DFT results

Task: estimate the r2SCAN meta-GGA result for a gallium-on-aluminum substitution (GaAl) (6-fold site) in calcium aluminum oxide Ca<sub>2</sub>Al<sub>2</sub>O<sub>5</sub> (Ima2) (1/8 substitution).
Answer: ΔE<sub>sub</sub> 3.13 eV

Q: What does WC give for the (11-20) surface of Co3Al4 (R3m) (6.8 Å film) (remark: doubtful: it includes the strain energy of another functional's geometry)?
A: The surface energy is 1.78 J m-2.